[PET-MAD-S 1.6 (machine-learned potential)] cubic HfAuIn (#216): K0 = 118 GPa
[PET-OMAD-S+D3(BJ) (machine-learned potential)] rhombohedral CsKRbAu3As2 (#166), (2+2) SL: K0 = 32 GPa
[SevenNet-l3i5 (machine-learned potential)] V2Co3Rh3 (R-3m), 1 + 1 superlattice: K0 = 223 GPa
[PBEsol] Sr6SnSiO2 (P4/mmm), 1 + 1 superlattice: K0 = 51 GPa
[PET-OMAD-S+D3(BJ) (machine-learned potential)] tetragonal ordered AgAl0.5Ga0.5S2 (#82), (1+1) SL: K0 = 77 GPa
[PBEsol] trigonal NaCuMnTeSe (#156), (1+1) SL: K0 = 38 GPa
[SevenNet-0 (machine-learned potential)] hexagonal ordered NbTaAl0.5Ga0.5 (#187), (1+1) SL: K0 = 167 GPa
[PBEsol] trigonal NaAgCdSe2 (#156): K0 = 34 GPa
[rVV10] SiGeS4 (P-3m1), 1 + 1 superlattice: K0 = 43 GPa
[PBEsol] B8 AlP: K0 = 111 GPa [lab value: AlP (F-43m): bulk modulus 95 GPa]
[PET-OMat-S (machine-learned potential)] orthorhombic Zr3SiB (#63): K0 = 128 GPa
[PBEsol] rhombohedral Sc4Ir2CoNi (#166), (1+1) SL: K0 = 153 GPa
[SevenNet-l3i5 (machine-learned potential)] tetragonal Li2RuIrNi2Ga2 (#115), (1+1) SL: K0 = 171 GPa
[SevenNet-l3i5 (machine-learned potential)] triclinic YLuBi2O8 (#2), (2+2) SL: K0 = 115 GPa
[HSE06] tetragonal PdPtAuZn (#123), (1+1) SL: K0 = 170 GPa
[PET-OMat-S (machine-learned potential)] tetragonal Ba8PbGeP2 (#123), (1+1) SL: K0 = 22 GPa